Simulation summary

According to HSE06 on r2SCAN geometries, interstitially incorporated Mo in amorphous ZrO2 (q = +5, midgap Fermi level, mean over the most stable site in each supercell) (remark: not checked against measurements; a learned potential made the glass) has a solution energy (against a free Mo atom) of -6.44 eV. At the r2SCAN+rVV10 on rescaled r2SCAN geometries level, the N_i defect in NiSi2 (Fm-3m, no. 225) (most favorable position, N surrounded by 2 Si and 1 Ni atoms, with respect to N in gaseous N2) (remark: not checked against measurements) shows a solution energy (without zero-point energy) of 1.45 eV and a solution energy (with zero-point energy from r2SCAN) of 1.49 eV. At the DFT (r2SCAN) level, the Na_i defect in Mo2C (Pbcn, no. 60) (remark: not checked against measurements) shows a solution energy (against bulk Na) of 6.44 eV. At the optB86b-vdW on r2SCAN geometries level, the Pt_i defect in WC (P-6m2, no. 187) (remark: not checked against measurements; it pushes an atom of C off its site) shows a solution energy (against bulk Pt) of 11.67 eV. According to r2SCAN+rVV10 on rescaled r2SCAN geometries, oxygen trapped by the niobium vacancy in NbN (P-6m2, no. 187) (O coordinated by 2 Nb and 4 N, vacancy formation energy included, O from H2O releasing H2, removed Nb referenced to elemental Nb) (remark: not checked against measurements) has a solution energy (without zero-point energy) of 5.59 eV and a solution energy (with zero-point energy from r2SCAN) of 5.39 eV. At the PBEsol on r2SCAN geometries level, the Na_Ta defect in Ta4N3 (I4/mmm, no. 139) (defect rock-salt structure with ordered vacancies, lowest of the crystallographically distinct sites) (remark: not checked against measurements) shows a solution energy (against bulk Na and bulk Ta) of 1.16 eV. At the RPBE on r2SCAN geometries level, Ru on Si's site in ZrSi2 (Cmcm) (the lowest of the inequivalent sites) (remark: not checked against measurements) shows a solution energy (against bulk Ru and bulk Si) of 0.64 eV. According to DFT (r2SCAN), interstitially incorporated Ni in amorphous Ta2O5 (q = +1, midgap Fermi level, mean over the most stable site in each supercell) (remark: not checked against measurements; a learned potential made the glass) has a solution energy (against bulk Ni) of 0.23 eV and a solution energy (against a free Ni atom) of -4.36 eV.